formula  symmetry  case  theory  remark  result
monoclinic hafnium oxide  -  complex formed by Nb at the Hf position and Ca at the Hf position, charge -1, atom: Ca with 7 O at 2.20 to 2.39 Å, part of the defect  HSE06 ΔSCF on r²SCAN geometries  such values missed their lab check, which had only other elements  Ca 2p binding energy minus that of calcium substituting for hafnium in charge state -2 0.39 eV
α-alumina  R-3c  complex formed by La at the Al position and Ca at the Al position, charge -1, atom: Ca with 6 O at 2.05 to 2.35 Å, part of the defect  r²SCAN ΔSCF  such values missed their lab check, which had only other elements  Ca 2p binding energy minus that of calcium substituting for aluminum in charge state -1 0.16 eV; initial-state component of the Ca 2p XPS chemical shift, referenced to calcium substituting for aluminum in the -1 charge state 0.23 eV; core-hole screening contribution to the Ca 2p binding-energy shift with respect to substitutional Ca_Al with charge -1 -0.07 eV